| crystal | space group | theory | remark | ratio of bulk to shear moduli (K/G) | speed of sound (longitudinal) [km s⁻¹] | speed of sound (transverse waves) [km s⁻¹] | average acoustic velocity [km s⁻¹] | ΘD [K] | κph,min [W/m-K] |
|---|---|---|---|---|---|---|---|---|---|
| CaTi2O4-type magnesium chromite | - | r2SCAN+U | - | 1.93 | 8.38 | 4.64 | 5.17 | 730 | 2.2 |
| Ba3Al2N4 | Pnna | DFT-r2SCAN | - | 2.39 | 4.89 | 2.53 | 2.83 | 324 | 0.82 |
| La2IrPt3Si4 | P-4m2 | DFT-r2SCAN | metallic, and in good metals electrons carry most of the heat | 2.73 | 4.64 | 2.30 | 2.58 | 293 | 0.75 |
| ZrInAl | I4_1/amd, tetragonal | DFT-r2SCAN | metallic, and in good metals electrons carry most of the heat | 1.48 | 5.42 | 3.23 | 3.58 | 393 | 0.90 |
| BaSn(AsO4)2 | C2/m, monoclinic | DFT-r2SCAN | - | 1.63 | 4.68 | 2.72 | 3.01 | 362 | 0.92 |
| Li2MgPb | Fm-3m | DFT-r2SCAN | metallic, and in good metals electrons carry most of the heat | 1.54 | 3.41 | 2.01 | 2.23 | 247 | 0.57 |
| Ti6Ni2N | C2/m, monoclinic | DFT-r2SCAN | metallic, and in good metals electrons carry most of the heat | 2.59 | 6.56 | 3.31 | 3.71 | 458 | 1.3 |
| Y3RhIn3Sn2 | P-62m | DFT-r2SCAN | metallic, and in good metals electrons carry most of the heat | 1.58 | 4.44 | 2.60 | 2.88 | 297 | 0.64 |
| CoPO3F·3H2O | P-1, triclinic | r2SCAN+U+rVV10 | - | 2.90 | 5.02 | 2.44 | 2.74 | 396 | 1.3 |
| CrMn2Pt9 | P4/mmm | DFT-r2SCAN | metallic, and in good metals electrons carry most of the heat | 2.53 | 4.46 | 2.27 | 2.54 | 307 | 0.83 |
| CaGaAs | Pnma, orthorhombic | DFT-r2SCAN | metallic, and in good metals electrons carry most of the heat | 1.77 | 4.53 | 2.57 | 2.86 | 298 | 0.66 |
| AgCuIn2Te4 | I-4, tetragonal | r2SCAN+rVV10 | - | 2.81 | 3.45 | 1.69 | 1.90 | 179 | 0.38 |
| LaY3Rh4 | R-3m | DFT-r2SCAN | metallic, and in good metals electrons carry most of the heat | 5.41 | 4.06 | 1.56 | 1.77 | 192 | 0.53 |
| Hf(Se2O5)(SeO4) | Cc, monoclinic | DFT-r2SCAN | - | 2.28 | 4.16 | 2.19 | 2.45 | 290 | 0.75 |
| FeRuPtGa | F-43m, cubic | DFT-r2SCAN | metallic, and in good metals electrons carry most of the heat | 3.18 | 4.96 | 2.33 | 2.63 | 326 | 0.93 |
| Y2NiAu3Ga4 | P-4m2, tetragonal | DFT-r2SCAN | metallic, and in good metals electrons carry most of the heat | 3.61 | 3.96 | 1.78 | 2.01 | 225 | 0.59 |
| Ru6AlSi5 | Immm | DFT-r2SCAN | metallic, and in good metals electrons carry most of the heat | 2.31 | 7.06 | 3.70 | 4.14 | 532 | 1.5 |
| YPdAuSn | F-43m, cubic | DFT-r2SCAN | metallic, and in good metals electrons carry most of the heat | 6.46 | 3.53 | 1.26 | 1.44 | 157 | 0.45 |
| K4CdAs2 | R-3m | r2SCAN+rVV10 | - | 2.14 | 3.24 | 1.74 | 1.94 | 172 | 0.33 |
| CuAsS2 | Pnma, orthorhombic | r2SCAN+rVV10 | - | 1.49 | 4.42 | 2.63 | 2.91 | 326 | 0.76 |
| MnCu2Al3 | P4/mmm | DFT-r2SCAN | metallic, and in good metals electrons carry most of the heat | 2.00 | 6.19 | 3.39 | 3.78 | 477 | 1.3 |
| Pd3Au2Sb | Cmmm, orthorhombic | DFT-r2SCAN | metallic, and in good metals electrons carry most of the heat | 7.13 | 3.48 | 1.20 | 1.36 | 158 | 0.50 |
| calcium triphosphide (CaP3) | P-1, triclinic | DFT-r2SCAN | metallic, and in good metals electrons carry most of the heat | 1.69 | 6.01 | 3.45 | 3.84 | 419 | 0.97 |
| C12H10Br4 | P-1, triclinic | r2SCAN+rVV10 | - | 1.92 | 2.80 | 1.55 | 1.73 | 224 | 0.62 |